DFT results

Task: estimate the HSEsol result for a (11-20) slab of trigonal Cs2NaFeH6 [P-3m1, trigonal] (slab thickness = 12.3 Å).
Answer: largest spin moment on one atom 0.967 μB

Task: estimate the HSE result for a (010) slab of orthorhombic TlMnCl3 (thallium manganese chloride) [Pnma, orthorhombic] (slab thickness = 5.6 Å).
Answer: largest spin moment on one atom 4.462 μB

Q: What does HISS give for a (001) slab of monoclinic TiVO4 [P2_1/m, monoclinic] (slab thickness = 17.9 Å)?
A: The largest spin moment on one atom is 0.802 μB.

Task: estimate the MS1 result for TaIrCoAl [R3m].
Answer: largest spin moment on one atom 1.651 μB